Computed values

ωB97M-V/SMD//B3LYP-D4 predicts that the SiF$_3$(NHSiH$_3$) + NH$_2$OH reaction yielding SiF$_3$(ONH$_2$) + SiH$_3$(NH$_2$) in water (in pure water, 1 M undissociated molecules, continuum solvation only) (remark: checked against only a few measurements) has a ΔG at 25 °C of -12.3 kJ/mol and an electronic energy change of the reaction of -9.1 kJ/mol. DLPNO-CCSD(T)/CBS//B3LYP-D4 plus ωB97M-V/SMD solvation predicts that the formation of Sn(OH)$_3$(ONH$_2$) and Sn(OH)$_4$ from NH$_2$OH and Sn(OH)$_3$(OSn(OH)$_3$) in an aqueous medium (in pure water, 1 M undissociated molecules, continuum solvation only) (remark: checked against only a few measurements) has a ΔG at 25 °C of 10.6 kJ/mol. LC-ωPBE-D3(BJ)/SMD//B3LYP-D4 gives the S(O)$_2$(OH)(OOH) + SiH$_2$(SiH$_3$)$_2$ reaction yielding H$_2$SO$_4$ + SiH(OH)(SiH$_3$)$_2$ in water (in pure water, 1 M undissociated molecules, continuum solvation only) (remark: checked against only a few measurements) a ΔG at 25 °C of -425.1 kJ/mol. ωB97M-V/C-PCM//B3LYP-D4 predicts that the aqueous reaction Si(OH)2(OSiH3)(C(CH3)3) + HF → SiF(OH)2(C(CH3)3) + SiH3(OH) (in pure water, 1 M undissociated molecules, continuum solvation only) (remark: checked against only a few measurements) has a ΔG at 25 °C of -29.9 kJ/mol.